MnP-type PdGe (space group Pnma) / HISS+SOC / computed VBM–CBM gap: 0.00 eV
Rb2SrCaAs2 (space group No. 115) / GGA-PBEsol / computed VBM–CBM gap: 1.05 eV